Calculated properties

interface between Ag3Sn and InAlAs2(110); r²SCAN; energy per unit interface area: 0.65 J/m^2
FePt/ZrO2 gate stack; r²SCAN (remark: a learned potential made the glass); vacuum work function of the separated metal slab: 4.966 eV; work of separation W_sep without relaxation: 2.021 J/m^2
WTe2(001) on YF3(010); r²SCAN+rVV10 (remark: this method failed a lab check: work of separation); work of separation: 0.26 J/m^2
Ti5Si3(10-10) on monoclinic HfZrO4(001) [ferroelectric hafnia (100)]; r²SCAN+rVV10; shortest distance across the interface: 2.05 Å; interface dipole potential step ΔV: -0.71 eV
V2C(110) with a Pd(111) overlayer; r²SCAN+rVV10; interfacial separation: 1.68 Å
MgF2(100) with an Au(001) overlayer; r²SCAN+rVV10 with HSE06 band edges; electron barrier height: 3.18 eV
Cu3Sn(001) on ScAl3(100); r²SCAN+rVV10; work of separation: 2.23 J/m^2; shortest distance across the interface: 2.40 Å; ΔΦ (film relative to the substrate): 0.97 eV
interface of KNb0.5Ta0.5O3 with BiInO3 grown on KTaO3(001); a dielectric-dependent hybrid+SOC (remark: this method failed a lab check: barrier for electrons); CBM of the second layer relative to the first layer: 1.045 eV
AlF3(10-14) on InGaAs2(112) [zincblende (110)]; r²SCAN+rVV10; work of separation: 0.68 J/m^2; shortest distance across the interface: 2.03 Å; interface dipole potential step ΔV: 1.59 eV
(110)-oriented WSi2 contact on (111)-oriented silicon, with gallium substituted for silicon at the interface, 0.49×10¹⁴ cm⁻²; r²SCAN (remark: a nearly equal site gives another shift; the contact is strongly strained; an idealized interface; this method failed its lab check); segregation energy relative to bulk silicon: -0.75 eV; segregation energy E_seg from the WSi2 interior: -0.69 eV
crystalline W3AlC4 on amorphous ZrO2 with 4.5 O/nm² between them; r²SCAN with HSE06 band edges (remark: a learned potential made the glass; doubtful); hole barrier height: 4.097 eV
CaSe(100)/MgAl2O4(100) heterostructure; r²SCAN+rVV10 with HSE06 band edges; VBM of the film relative to the substrate: 2.78 eV; CBM of the film relative to the substrate: -1.65 eV